DFT results

Crystal, Symmetry, System, Method, Remark, Transverse speed of sound in a polycrystal [km/s], Elastic Debye temperature [K]
NbNi4, R-3m, -, r2SCAN meta-GGA, -, 2.424, 353.6
orthorhombic Al₄Cu₂NiRh, Imm2, -, SevenNet-l3i5 (machine-learned potential), doubtful: it relaxed to a cell whose proportions differ from the given one's by over 8%, 2.269, 323.9
tetragonal CoRhCaP₂, I4̄m2, -, DFT (PBEsol), -, 3.615, 490.1
CoRuAl, P3m1, on the lattice of CoAgAl, DFT (PBEsol), -, 3.093, 422.0
monoclinic Mg₂GeSiO₆, Cc, -, DFT (PBEsol), -, 4.305, 648.4
tetragonal BiYS, P4/nmm, -, DFT (PBEsol), -, 2.210, 251.8
HfZrFe4, P-3m1, -, r2SCAN meta-GGA, -, 3.069, 413.3
orthorhombic WNb₃, Immm, -, HSE06 hybrid DFT, -, 1.710, 223.9